ScInO3 [R-3]
functional: DFT (r2SCAN)
incompressibility: 183 GPa

C3H10Cu2N14 [P-1]
functional: r²SCAN+rVV10
incompressibility: 18 GPa